Computed values

| crystal | symmetry | theory | remark | highest zone-center phonon [cm-1] |
|---|---|---|---|---|
| orthorhombic SnTe2 (tin ditelluride) | Pbca | r²SCAN+rVV10 | has imaginary modes; without LO-TO splitting | 166 |
| Te4O9 | R-3 | r²SCAN+rVV10 | without LO-TO splitting | 802 |
| CuScOTe | P4/nmm | r2SCAN | without LO-TO splitting | 519 |
| ω-hafnium | - | r2SCAN | without LO-TO splitting | 118 |
| hexagonal TlV3O6(SeO3)2 | P6_3 | r2SCAN | without LO-TO splitting | 969 |
| Sr2Bi | I4/mmm | r²SCAN+rVV10 | without LO-TO splitting | 138 |
| HgC4N2H4Cl2 | C2/m | r²SCAN+rVV10 | without LO-TO splitting | 3189 |
| NaFe(SeO4)2 | C2/m | r²SCAN+U | without LO-TO splitting | 987 |
| triclinic LiYMo2O8 (lithium yttrium molybdate) | P-1 | r2SCAN | without LO-TO splitting | 979 |
| trigonal bismuth cobalt ruthenium oxide (BiCoRuO6) | P312 | r²SCAN+U | without LO-TO splitting | 650 |
| trigonal Sr3Te2S | P-3m1 | r²SCAN+rVV10 | without LO-TO splitting | 213 |
| maricite NaNiPO4 | Pnma | r²SCAN+U | without LO-TO splitting | 1129 |